DFT results

thallium silver fluoride TlAgF$_{6}$ [P-1] by DFT-r2SCAN → phonon energy under which nine tenths of the ions' screening lies 74 meV
sodium copper fluoride Na$_{4}$CuF$_{5}$ [R-3m] by r2SCAN+rVV10 → phonon energy under which nine tenths of the ions' screening lies 52 meV